Formula, Space group, System, Functional, Remark, Result, measured
YGaO₃, Pcca, -, r2SCAN, -, energy of formation -2.94 eV per atom, -
SiGe, P-6m2, -, SCAN+rVV10, -, volume 21.0 Å³ per atom, -
Zr₂S₂SeTe, P3m1, -, rVV10, without LO-TO splitting, top optical phonon 304 cm⁻¹, -
La₄BiSbO₄, Cmmm, -, SevenNet-l3i5 (machine-learned potential), -, transverse speed of sound in a polycrystal 1.813 km/s; elastic Debye temperature 211.5 K, -
BeHg₃S₄, I4̄2m, -0.5% equibiaxial strain in (001), HISS, -, calculated band gap 1.86 eV, -
Na₂HfZr₃N₆, Cm, -, MACE-MPA-0 (machine-learned potential), -, transverse speed of sound in a polycrystal 3.340 km/s; elastic Debye temperature 468.4 K, -
Ge₃S₂Se₃Te, P3m1, in the unit cell of Hf₃S₂Se₃Te, r2SCAN-L, -, density of states within about 0.2 eV of the Fermi level 0.422 states/eV per atom, -
Ti₂W₂CN, Imm2, -, optB88-vdW, -, density of states within about 0.2 eV of the Fermi level 0.668 states/eV per atom, -
ZnCd₃Se₂Te₂, Cmm2, -, PBEsol, -, transverse speed of sound in a polycrystal 1.702 km/s; elastic Debye temperature 184.4 K, -
LiZn₂GaO₄, I4̄2m, -, PBEsol, without LO-TO splitting, top optical phonon 628 cm⁻¹, -
NbFeNiGa, I4̄m2, -, PBEsol, -, calculated band gap 0.00 eV, -
K₂ZnO₂, I4/mmm, -, LDA, -, mean electron mass 0.63 electron masses, -
Mg2TaN3, Cmc21, -, PET-MAD-S 1.6+D3(BJ) (machine-learned potential), -, energy relative to the C2/c structure 67.85 meV/atom, -
BaFBr, P6̄m2, -, PET-OMAD-S (machine-learned potential), -, mean lattice thermal conductivity at 300 K 2.457 W/(m K); lattice thermal conductivity across the c axis at 300 K 2.767 W/(m K); lattice thermal conductivity along the c axis at 300 K 1.835 W/(m K); mean lattice thermal conductivity at 300 K with a single isotope of each element 2.471 W/(m K), -
ilmenite-type zinc metasilicate, -, -, r2SCAN, -, energy of formation -2.37 eV per atom, ZnSiO3 (phase not stated): formation enthalpy -1260 kJ/mol (298 K)
Zr₃NiAgCuAl₃, P6̄, -, PBEsol, -, bulk modulus 134 GPa, -